Simulation summary

HSE gives Na4CdHgSn2Se8 [P-42m] a formation energy of -0.8 eV/atom.
r2SCAN+rVV10 gives the (10-10) surface plane of intermetallic La3Pt2NiIn3 [P-62m] (t_film = 6.6 Å) a work function of 2.7 eV.
optB86b-vdW predicts that Se_{S} (site 6 of 8) in Ta2WMoS8 (tantalum tungsten molybdenum sulfide) [P3m1] (site fraction 1/32) has a density of states within about 0.4 eV of the Fermi level of 0.331 states/eV per atom.
r²SCAN gives a neutral Ti vacancy in MnTiF6 [Fm-3m] (32-atom cell, from the pure elements) a formation energy of 12.7 eV.
HSE predicts that the (010) surface plane of HgZn3SSe3 [Cm] (t_film = 8.0 Å) has an ionization potential of 6.3 eV.
r2SCAN+SOC gives the (001) surface of La2Au [Pnma] (9.4 Å film) a theoretical band gap of 0.0 eV.
PBEsol+DMFT predicts that intermetallic Hf6FeNi [Fmmm] has a largest lasting moment of a d shell in the paramagnet of 0.358 μB, a largest instantaneous moment of a d shell of 1.708 μB and a mass enhancement of the quasiparticles of 1.146.
DFT-LDA gives Ge_{In} in intermetallic BaMgPt2In [I-4m2] (site fraction 1/5) a density of states within about 0.4 eV of the Fermi level of 0.475 states/eV per atom.
r2SCAN+rVV10 predicts that the (100) surface plane of CaNiRuGe2 (calcium nickel ruthenium germanide) [I-4m2] (t_film = 6.0 Å) has a density of states within about 0.2 eV of the Fermi level of 0.624 states/eV per atom.
GGA-PBEsol gives a slab model of the (001) surface of intermetallic Pd4Au3 (slab thickness ca. 10 Å, Miller indices {110} referred to the underlying cubic lattice) a lattice constant a of 2.798 Å, a lattice constant b of 3.946 Å, a mean distance to the nearest neighbour of 2.731 Å and a height between the outermost atoms of 8.251 Å.
B3LYP gives Si_{P} in NaHgPO4 [Cmcm] (site fraction 1/4) a theoretical widest gap near the Fermi level of 1.619 eV, a net spin moment of the cell of 1 μB and a largest spin moment on one atom of 0.405 μB.
GGA-PBEsol gives the (100) surface plane of Sr2CuO2ClBr [I4mm] (t_film = 5.9 Å) a surface energy of 1.0 J/m2.